Computed values

zinc-blende BN, H at an interstitial site (H_i), charge -1, no free-carrier scattering, 1e20 defects/cm³
functional: PBEsol (partly with r²SCAN force constants) + T-matrix and Boltzmann transport
remark: the same calculation in r2SCAN missed its lab check on dopants that give free carriers; the defect's scattering is probably a little low
lattice thermal conductivity reduction at 300 K: 50 %
1/κ_defective − 1/κ_pristine at 300 K: 1.1 m K/kW

zinc-blende InP in F-43m, I on P's site, charge +2, no free-carrier scattering, 1e20 defects/cm³
functional: PBEsol (partly with r²SCAN force constants) + T-matrix and Boltzmann transport
remark: the same calculation in r2SCAN missed its lab check on dopants that give free carriers; the defect's scattering is probably a little low
lattice thermal conductivity reduction at 300 K: 68 %
1/κ_defective − 1/κ_pristine at 300 K: 41 m K/kW

wurtzite AlN in P63mc, interstitial Mg, charge +2, no free-carrier scattering, 1e20 defects/cm³, averaged over directions
functional: HSE06 (partly with r²SCAN force constants) + T-matrix and Boltzmann transport
remark: the same calculation in r2SCAN missed its lab check on dopants that give free carriers; the defect's scattering is probably a little low
lattice thermal conductivity reduction at 300 K: 46 %
1/κ_defective − 1/κ_pristine at 300 K: 2.5 m K/kW

rhombohedral GaInO4Zn in R3m, no. 160, Y on the Zn site (Y_Zn), ordered model, charge +1, no free-carrier scattering, 1e20 defects/cm³, averaged over directions
functional: r²SCAN + T-matrix and Boltzmann transport
remark: this method missed its lab check on dopants that give free carriers; the defect's scattering is probably a little low; the real, disordered material conducts heat much less well; probably a little high, from the phonon mesh
lattice thermal conductivity reduction at 300 K: 18 %
1/κ_defective − 1/κ_pristine at 300 K: 9.0 m K/kW

diamond (C), substitutional As dopant (As_C), charge +1, no free-carrier scattering, 1e20 defects/cm³
functional: HSE06 (partly with r²SCAN force constants) + T-matrix and Boltzmann transport
remark: the same calculation in r2SCAN missed its lab check on dopants that give free carriers; from a small supercell, whose images affect the defect strongly
lattice thermal conductivity reduction at 300 K: 75 %
1/κ_defective − 1/κ_pristine at 300 K: 1.2 m K/kW

sapphire (Al2O3), Ba on the Al site (Ba_Al), charge -1, Ba relaxed off the site, no free-carrier scattering, 1e20 defects/cm³, averaged over directions
functional: PBEsol (partly with r²SCAN force constants) + T-matrix and Boltzmann transport
remark: the same calculation in r2SCAN missed its lab check on dopants that give free carriers; the defect's scattering is probably a little low
lattice thermal conductivity reduction at 300 K: 34 %
1/κ_defective − 1/κ_pristine at 300 K: 14 m K/kW

c-Si, Ti at an interstitial site (Ti_i), charge +1, 3 unpaired electrons, no free-carrier scattering, 1e20 defects/cm³
functional: PBEsol (partly with r²SCAN force constants) + T-matrix and Boltzmann transport
remark: the same calculation in r2SCAN missed its lab check on dopants that give free carriers; leaves out scattering by the defect's spin or reorientation
lattice thermal conductivity reduction at 300 K: 37 %
1/κ_defective − 1/κ_pristine at 300 K: 4.5 m K/kW

4H-CSi in P6_3mc, no. 186, S on the C site (S_C), 4H polytype, hexagonal (h) C site, neutral, 1e20 defects/cm³, averaged over directions
functional: r²SCAN + T-matrix and Boltzmann transport
remark: this method missed its lab check
lattice thermal conductivity reduction at 300 K: 43 %
1/κ_defective − 1/κ_pristine at 300 K: 1.7 m K/kW